Simulation summary

## amorphous InGaZnO4 (cooled at 270 K/ps), In atom (bonded to 5 O; to 6 O without the defect; 2.64 Å from the defect) at an O vacancy (charge +2; the missing O was bonded to 2 In and 1 Zn; nearest metals Zn at 2.0 Å, In at 2.0 Å, In at 2.6 Å, Ga at 3.1 Å and Ga at 3.2 Å)
r2SCAN results
remark: not checked against measurements; a learned potential made the glass; without the cell's charged background, about 0.2 eV higher per unit of positive charge; with the core hole its sign may differ
In 1s binding energy shift in the initial-state approximation, relative to the In mean in the pristine film: -0.06 eV
initial-state In 1s core-level binding energy shift relative to the same atom in the defect-free structure: 0.61 eV